Simulation summary

vacuum-separated HfO₂ (110) slab containing 2 cation planes and constructed from the tetragonal structure (space group P42/nmc), 3.6 × 3.6 × 5.2 Å cell setting, bare surfaces, lateral lattice parameters relaxed, areas from the unrelaxed slab
functional: PBEsol in Quantum ESPRESSO on r²SCAN+rVV10 geometries
remark: not checked against measurements; the film left that phase as it relaxed, and what it became depends on the search
slab energy in excess of the bulk crystal divided by the total area of both surfaces: 0.669 J m-2